Simulation summary

| Formula | System | Theory | Remark | Result |
|---|---|---|---|---|
| I-42d CdSnP2(110) on P-4m2 InGaAs2(100) [zincblende (110)] | - | r2SCAN+rVV10 | - | work of separation (WoS) 1.57 J m-2; shortest interfacial contact distance 2.35 Å; interface dipole energy -0.03 eV |
| Pmmm KAuO2(010) on Fdd2 Sr3As4(110) | - | r2SCAN+rVV10 with HSE06 band edges | - | valence band step from the substrate to the film -1.97 eV; conduction band step from the substrate to the film -0.20 eV |
| a-HfO2/LaPt interface | - | r2SCAN meta-GGA | a learned potential made the glass | Φm,vac (separated metal slab) 2.630 eV; unrelaxed Wad 2.823 J m-2 |
| Co2Si(001) deposited on AlN(11-20) | - | r2SCAN+rVV10 with HSE06 band edges | this method failed a lab check: a barrier's change between two metals on one substrate | electron Schottky barrier 2.82 eV; hole Schottky barrier 2.83 eV |
| Au(111)/GeO2(100) (rutile structure) stack | - | r2SCAN+rVV10 | - | metal–substrate distance 2.64 Å |
| 4H-SiC/a-Lu0.7Zr0.3O1.65 interface | - | r2SCAN with hybrid band edges | a learned potential made the glass; this method failed a lab check: barrier for electrons | conduction band discontinuity (insulator relative to the semiconductor) 0.491 eV |
| RuAl(111) deposited on TlInTe2(100) | - | r2SCAN+rVV10 with HSE06 band edges | this method failed a lab check: a barrier's change between two metals on one substrate | electron Schottky barrier 0.50 eV; hole Schottky barrier 0.42 eV |
| P63/mmc C(0001) on F-43m GaSb(110) | - | r2SCAN+rVV10 | this method failed a lab check: work of separation | work of interfacial separation 0.22 J m-2 |
| HfO2(010) [Pbca]/ZrN(100) | - | r2SCAN+rVV10 | this method missed its lab check | static εzz of the film (z along the normal) 22.6 |
| GaN/a-P0.8Sc0.2O2.3 interface | - | r2SCAN with hybrid band edges | a learned potential made the glass; this method failed a lab check: barrier for electrons | conduction band discontinuity (insulator relative to the semiconductor) 4.355 eV |
| MnIr(110)/FeNi3(110) | - | r2SCAN+rVV10 | - | work of interfacial separation 4.40 J m-2; shortest interfacial contact distance 2.25 Å; contact potential difference Φ(film) − Φ(substrate) 0.49 eV |
| P63/mmc MoS2(0001) on R3m InSe(0001) | - | r2SCAN+rVV10 | - | work of interfacial separation 0.27 J m-2; shortest interfacial contact distance 3.40 Å; interface dipole potential 0.00 eV |
| WS2 monolayer/a-SiO1.45N0.36 interface | - | dielectric-dependent PBE0 | a learned potential made the glass; this method failed its lab check | calculated insulator bandgap Eg 7.396 eV |
| LaYO3(110)/YInO3(11-20) | - | r2SCAN+rVV10 | - | work of interfacial separation 1.09 J m-2; shortest interfacial contact distance 2.05 Å; interface dipole potential -1.28 eV |
| LaNi3 on top of 6H-SiC(0001) | - | r2SCAN with HSE06 band edges | this method failed its lab check | electron Schottky barrier 1.09 eV; hole Schottky barrier 1.82 eV |
| interface of GaAs with Ga0.375Al0.625As grown on AlAs0.8125Sb0.1875(001) | - | HSE06 with spin–orbit coupling | - | conduction band step from the first layer to the second layer 0.403 eV; valence band step from the second layer to the first layer 0.374 eV; calculated band gap of the first layer 1.030 eV; calculated band gap of the second layer 1.806 eV |
| Hf5Ge3(0001) deposited on InSe(0001) [P63/mmc] | - | r2SCAN+rVV10 with HSE06 band edges | this method failed a lab check: a barrier's change between two metals on one substrate | electron Schottky barrier 0.49 eV; hole Schottky barrier 0.64 eV |
| P63mc MoN(10-10) on Fm-3m Au(100) | - | r2SCAN+rVV10 | - | work of interfacial separation 2.28 J m-2; shortest interfacial contact distance 2.16 Å; contact potential difference Φ(film) − Φ(substrate) -0.89 eV |
| Bi2O2Te(112)/RbNdS2(0001) | - | r2SCAN+rVV10 | - | work of interfacial separation 0.45 J m-2; shortest interfacial contact distance 2.71 Å; interface dipole potential 2.68 eV |
| Ni3P(101) deposited on As2O5(110) | - | r2SCAN+rVV10 with HSE06 band edges | this method failed a lab check: a barrier's change between two metals on one substrate | electron Schottky barrier 0.21 eV; hole Schottky barrier 3.58 eV |
| CdTe(100)/PbBrF(001) | - | r2SCAN+rVV10 | - | work of interfacial separation 0.19 J m-2; shortest interfacial contact distance 3.24 Å; interface dipole potential 0.15 eV |
| TiS3(001)/ScNbO4(010) heterostructure | - | r2SCAN+rVV10 with HSE06 band edges | - | valence band step from the substrate to the film 1.91 eV; conduction band step from the substrate to the film -2.14 eV |
| Mg(0001)/CaCrO4(100) | - | r2SCAN+rVV10 | - | shortest interfacial contact distance 1.89 Å; interface dipole potential -1.32 eV |
| Pd impurity on the Ni site at the interface between NiSi0.5Ge0.5(010) and Si0.5Ge0.5(001) | 1.62 x 10^14 cm^-2 | r2SCAN meta-GGA | an idealized interface; this method failed its lab check | segregation energy E_seg from the NiSi0.5Ge0.5 interior -0.26 eV; n-type SBH modulation by the interfacial dopant, relative to the undoped contact -0.02 eV |